Compound  Case  Theory  Remark  Difference in gas-referenced transition-state energy between the covered and clean surfaces (covered − clean) [eV]
the reaction Al(CH3)3* → Al(CH3)2* + CH3* on Mo(321) precovered with 6.3 Br per nm²  1.11 nm² cell  RPBE//rev-vdW-DF2  the clean surface's value is doubtful  2.59